Computed values

## reaction Ru(dmbd)(CO)3* → Ru(CH3C(CH)C(CH2)CH3)(CO)3* + H* on Ru(0001) precovered with 7.5 O per nm², 1.59 nm² cell, dmbd: 2,3-dimethylbutadiene
optB88-vdW//rev-vdW-DF2 results
remark: the same calculation in rev-vdW-DF2 missed its lab check on clean surfaces' barriers; it binds differently on the clean surface
energy of the transition state less that on the clean surface, both relative to the gas: 1.96 eV

## the reaction NH3* → NH2* + H* on Mo(110) precovered with 1.7 PhEt per nm², 1.75 nm² cell, PhEt: ethylbenzene
optB88-vdW//rev-vdW-DF2 results
remark: the same calculation in rev-vdW-DF2 missed its lab check on clean surfaces' barriers; the search may have missed a lower arrangement of the layer; the clean surface's cell may differ in width
energy of the transition state less that on the clean surface, both relative to the gas: 0.18 eV